First-principles data

crystal, space group, case, functional, remark, result
amorphous HfO2 on amorphous In2O3, -, Hf atom (bonded to 6 O at 2.02 to 2.25 Å; 0.6 Å into the amorphous HfO2 from the interface) in a stack, HSE06 ΔSCF, atoms' shifts narrowly missed their lab check; one small model of the interface; the frozen core made Hf's shifts 21% too large in test molecules, ΔEB(Hf 4f) referenced to the average line position inside the a-HfO2 layer -0.08 eV
adsorbate-free Mo(110) surface, -, "ordered monolayer of the alkyne C20H38 (R-C≡CH → RCC* + ½ H2, R = octadecyl), 4.09 molecules per nm², 2 per cell", r²SCAN+rVV10 on rev-vdW-DF2 geometries, this kind of calculation missed its lab check; such changes were mostly too negative, coating-induced work function change -0.93 eV
Cu(111) (clean surface), -, "reaction [C4H9S]* + AlMe3 → Me* + [C4H9S]AlMe2 (AlMe3 = trimethylaluminium) at a full inhibitor layer of butanethiol (bound by BuSH → C4H9S* + ½ H2; 6.1 per nm²), 1.48 nm² cell, gas at 10 Pa", transition-state theory on rev-vdW-DF2//r²SCAN+rVV10, "not checked against measurements; a higher saddle may lie on the way; from a constrained structure, not a true saddle; with estimated vibrations", "lg(r_net / s⁻¹) per site, competing pathways excluded, T = 150 °C -30.9; lg(r_net / s⁻¹) per site, competing pathways excluded, T = 250 °C -25.1; lg(r_net / s⁻¹) per site, competing pathways excluded, T = 350 °C -21.1"
Ti2AlC, P63/mmc, "interstitial B (B(i)) diffusion, in the fastest direction, within the (001) plane, under 1 bar each of B2H6 and H2, as if the solution stayed dilute and no compound formed", r²SCAN+rVV10 + harmonic transition-state theory on rescaled r²SCAN geometries and vibrations, "not checked against measurements; beyond the dilute limit, so only a formal value", base-10 logarithm of the permeability in atoms per meter per second at 100 °C 12.8; base-10 logarithm of the permeability in atoms per meter per second at 400 °C 19.6; base-10 logarithm of the permeability in atoms per meter per second at 800 °C 22.9
Al(CH3)2F/NiAl(110) with mixed Al/Ni termination, -, -, rev-vdW-DF2, this method missed its lab check, "chemisorption or physisorption energy (negative if bound) -1.28 eV; E_f (vs. Al(s), CH4(g), HF(g), H2(g)) -1.37 eV"
missing O atom near the interface of amorphous ZrO2 with amorphous Al2O3, -, "3.0 Å into the amorphous Al2O3 from interface 1, at a site bonded to 3 Al", HISS, one site in one model; a metastable level in HSE06; the same calculation in HSE06 missed its lab check, thermodynamic transition level ε(+1/0) relative to the valence band maximum of amorphous ZrO2 4.69 eV
OH-terminated α-Al2O3(0001) with a bridging-OH coverage of 15.3 per nm², -, "reaction O-H* + SiH4 → O-SiH3* + H2 (first ligand exchange), 1.37 nm² cell", transition-state theory on HSE06-D3(BJ)//r²SCAN+rVV10, r2SCAN+rVV10 missed its lab check on barriers, "log₁₀ of the first-order rate constant for reaction from the adsorbed state, in s⁻¹, at 300 °C -1.6; log₁₀ of the first-order rate constant for reaction from the adsorbed state, in s⁻¹, at 400 °C 0.2"
La substituting for Al in amorphous Al2O3 sandwiched between Mo(110) electrodes, -, "2.7 Å from the electrode's outer plane at interface 1, at a site bonded to 4 O, 8.9×10¹³ per cm²", HSE06, one site in one model; includes a wider rearrangement of the stack; a hybrid's energy for a metal is a doubtful reference; not checked against measurements, formation energy at the electrode's Fermi level (against double hcp La and fcc Al) -0.29 eV
amorphous phase of In-Ga-Zn-O with 3:1:1 cation stoichiometry, -, "O atom (of a hydroxyl; neighbours In at 2.14 Å (which has 6 O), In at 2.17 Å (6 O); H at 0.968 Å; 0.97 Å from the defect) at interstitial H (charge -1; as a hydroxyl; nearest metals In at 2.7 Å, In at 2.8 Å, In at 2.9 Å, Ga at 2.9 Å and Zn at 3.1 Å)", LAK ΔSCF on r²SCAN geometries, "a learned potential made the glass; it may ionize in a larger cell; metals trap two of the electrons, and in HSE06 such forms are almost never as stable as charge +1; includes a lasting rearrangement of the glass; without the cell's charged background, about 0.2 eV higher per unit of positive charge", O 1s core-level shift (CLS) from the mean O binding energy in the pristine film 1.36 eV
(101) surface of α-cristobalite SiO2 with a single-silanol density of 4.9 nm⁻², -, "etch step (*O)2SiF2 + COF2(g) → (*O)SiF3 + *OCOF (COF2 breaking the Si-O back bond; once the site has reacted with 1 HF), 1.63 nm² cell", r²SCAN+rVV10, charges from the smooth valence density, atoms-in-molecules charge on the reacting silicon atom in the transition structure 3.29 e; atoms-in-molecules charge on the reacting oxygen atom in the transition structure -1.40 e; atoms-in-molecules charge on the reacting carbon atom in the transition structure 2.24 e; atoms-in-molecules charge on the reacting fluorine atom in the transition structure -0.68 e
acid-hydrolytic rupture of the Si–N linkage of Si(NH2)F2-NH2 (a molecular model of silicon nitride) by H3O⁺ in aqueous media, -, "3 further explicit waters, etchant at 1 mol/L, associative path", PBE0-D3(BJ)/SMD//B3LYP-D4, "this method missed its lab check; another path, with a much lower barrier, may be taken instead; ωB97M-V's Si-N barriers are far below those from measured etch rates", maximum Gibbs energy rise from the reactants or any minimum to a later transition state at 25 °C 59.8 kJ mol⁻¹; log10 of the reaction rate per bond in 1/s from the Eyring equation at 25 °C with 1 M etchant 2.3
the gas-phase addition MoO2I2 + N2H4 → MoO(NH2NH)(OH)I2, -, -, r²SCAN-D4//ωB97X-D3(BJ), not checked against measurements, 298 K activation enthalpy for the singlet channel measured from the separated-reactant asymptote 37.5 kJ mol⁻¹
W(110) (clean surface), -, "reaction [I]* + Hf(NMe2)4 → NMe2* + [I]Hf(NMe2)3 (Hf(NMe2)4 = tetrakis(dimethylamido)hafnium) at a full inhibitor layer of iodoethane (bound by EtI → C2H4* + I* + ½ H2; 2.7 per nm²), less one molecule per cell,, 1.48 nm² cell", r²SCAN+rVV10, "not checked against measurements; from a constrained structure, not a true saddle; the reference layer relaxed to a lower form", ETS relative to the separated reactants -0.20 eV; barrier height measured from the adsorbed state 0.86 eV
otherwise Cl-passivated Ge(001)-2×1 surface, -, "reaction BH3(g) → BH2* + H* (dissociative adsorption) at the two atoms of one dimer (bare Ge and bare Ge), 2.56 nm² cell", HSE06-D3(BJ)//r²SCAN+rVV10 with a ωB97M-V cluster correction, not checked against measurements; other bonds change too, E_rxn (product vs. separated reactants) -1.55 eV
bilayer of WSSe (Se-W-S from the bottom) on WSe2 sliding from AbA BcB to AbA CaC stacking, -, "sites lettered from the bottom, anions in capitals, strained to a common lattice", r²SCAN+rVV10, not checked against measurements, interlayer binding energy Eb (AbA CaC stacking) 21.25 meV Å⁻²; barrier height ΔE for sliding out of the AbA CaC registry 13.55 meV per unit cell; E_barrier/area for interlayer sliding from AbA CaC 1.465 meV Å⁻²; sliding barrier (out of AbA BcB stacking) 13.50 meV per unit cell; maximum interlayer shear stress τ_max (from AbA CaC stacking) 391 MPa
otherwise H-passivated Si(001)-(2×1) surface, -, "band of the antisymmetric Si-H stretch of SiH3 bonded to Si (2 modes per cell) at the reacting site after the step Si2H6(g) → SiH3* + SiH3* (at the two atoms of one dimer (bare Si and bare Ge)), 2.4 nm² cell", r²SCAN+rVV10, the product may have lower forms, intensity-weighted mean harmonic frequency 2206 1/cm; Morse-estimated fundamental ν01 2128 1/cm; vibrational wavenumber in the harmonic approximation with hydrogen exchanged for deuterium 1593 1/cm
LuPdIn, P-62m, "averaged over orientations, single crystal with fully diffuse surfaces", PBEsol + a Boltzmann size-effect model, not checked against measurements; its bulk resistivity comes from a calculation that missed its lab check, electrical resistivity as a 5 nm thin film at 295 K 67.7 micro-ohm cm; electrical resistivity as a 10 nm thin film at 295 K 56.9 micro-ohm cm; electrical resistivity as a 20 nm thin film at 295 K 51.5 micro-ohm cm; electrical resistivity as a 50 nm thin film at 295 K 48.5 micro-ohm cm
amorphous InGaZnO4 (a-InGaZnO4), -, "O atom (bonded to 1 In, 1 Ga and 2 Zn; 3.25 Å from the defect) at an O vacancy holding two H (charge 0; as one H on metal and a hydroxyl; the missing O was bonded to 3 In; nearest metals In at 2.0 Å, In at 2.1 Å, In at 2.3 Å, Zn at 3.0 Å and Zn at 3.2 Å)", HSE06 on r²SCAN geometries, such values missed their lab check; a learned potential made the glass; it may ionize in a larger cell; includes a lasting rearrangement of the glass, nuclear quadrupole coupling constant C_Q of ¹⁷O 1.70 MHz
gaseous IrCp(CO)(SMe2)⁺, -, "doublet, cation of: carbonyl(cyclopentadienyl)(dimethyl sulfide)iridium", ωB97X-D3(BJ), -, ZPE 4.707 eV
Ir(CH2CHCHCH2)* dissociation to Ir(CH2CHCCH2)* + H* at the (211) surface of iridium, -, -, harmonic transition-state theory on rev-vdW-DF2, this method missed its lab check on barriers, "log10 of the forward rate coefficient in s⁻¹ at 200 °C 5.8; log10 of the forward rate coefficient in s⁻¹ at 300 °C 7.0; log10 of the forward rate coefficient in s⁻¹ at 400 °C 7.8; log10 of the site-normalized backward rate constant in s⁻¹ at unit coverages, 300 °C 7.3"
formation of 2 CH3* from C2H6* on the Si termination of HfSi(210) (cell axes ordered b < c < a), -, -, RPBE//rev-vdW-DF2, not checked against measurements, energy of reaction with all species adsorbed separately 1.20 eV
"EtSH adsorbed on bare CoSi2(111), ending in a Si-Co-Si trilayer", -, "coverage 0.91 per nm², intact", rev-vdW-DF2, not checked against measurements, "E_slab+ads − E_slab − E_ads,free -1.01 eV"
Ga dangling bond back-bonded to three N atoms near the SiO2/GaN(1-100) interface, -, "0.7 Å into the GaN from interface 2, total charge 0, reaction: Ga• + H2 → Ga-H + H", LC-ωPBE, one path at one site in one model; not checked against measurements, "IS energy referenced to the separated reactants, neutral dangling bond and gas-phase H2 0.13 eV; ΔEFS vs. DB⁰ + H2(g) 1.16 eV; reaction energy from isolated reactants to isolated products 1.05 eV"
AlSb, F-43m, "Ga(Al), neutral, 1e20 defects/cm³", PBEsol (partly with r²SCAN force constants) + T-matrix and Boltzmann transport, the same calculation in r2SCAN missed its lab check, lattice thermal conductivity κL at 300 K in the mass-only approximation for defect scattering 34.8 W m⁻¹ K⁻¹; lattice thermal conductivity at 300 K with defect scattering from force-constant changes only 40.1 W m⁻¹ K⁻¹